Computed values

According to optB88-vdW//rev-vdW-DF2, the elementary step N2H4* → NH2NH* + H* on the Ru(0001) surface precovered by 1.9 chd nm⁻² (1.59 nm² cell, chd: 1,3-cyclohexadiene) (remark: the same calculation in rev-vdW-DF2 missed its lab check on clean surfaces' barriers; any barrier to entering the layer is left out) has an energy of the transition state relative to the gas-phase reactant of -0.50 eV.
According to rev-vdW-DF2, CH3CH2I* → CH3CHI* + H* on EtCp-precovered Ir(111) (1.9 EtCp/nm²) (1.61 nm² cell) (remark: this method missed its lab check on clean surfaces' barriers; any barrier to entering the layer is left out; a reactant or product has no intact minimum) has an energy of the transition state relative to the gas-phase reactant of 0.10 eV.